Computed values

Pt2AgZn [Pmmm] | optB88-vdW | density of states within about 0.2 eV of the Fermi level 0.342 states/eV per atom | mean Fermi velocity 7.807 10⁵ m/s | shear modulus (Hill average) 36.91 GPa | Young's modulus (Hill average) 102.8 GPa | Poisson's ratio (Hill average) 0.392 | longitudinal speed of sound in a polycrystal 3.745 km/s
TiTaW6 [Pmmm, #47], +0.8% biaxial strain in the (001) plane | GGA-PBEsol | density of states within about 0.2 eV of the Fermi level 0.500 states/eV per atom | energy relative to the unstrained cell 2.837 meV/atom | mean in-plane stress, positive in tension 3.845 GPa
rocksalt yttrium monosulfide [Fm-3m, #225] | WC | density of states within about 0.2 eV of the Fermi level 0.438 states/eV per atom | mean Fermi velocity 9.004 10⁵ m/s
NiAgSi4 [P4/mmm, #123], -3% biaxial strain in the (001) plane | WC | density of states within about 0.2 eV of the Fermi level 0.391 states/eV per atom
Ag3CuIn4 [Pmm2, #25], +1.5% biaxial strain in the (001) plane | GGA-PBEsol | density of states within about 0.2 eV of the Fermi level 0.359 states/eV per atom
dimolybdenum nitride (Mo2N) [R-3m, #166], +1.5% uniaxial strain along [0001], other dimensions held | LDA | density of states within about 0.2 eV of the Fermi level 0.567 states/eV per atom | mean Fermi velocity 4.064 10⁵ m/s
rutile vanadium dioxide | r²SCAN | density of states within about 0.2 eV of the Fermi level 0.432 states/eV per atom | spin polarisation near the Fermi level 100 % | largest spin moment on one atom 1.107 μB
La2CrFeO6 [R-3, #148] | PBEsol+U (remark: doubtful) | density of states within about 0.2 eV of the Fermi level 0.915 states/eV per atom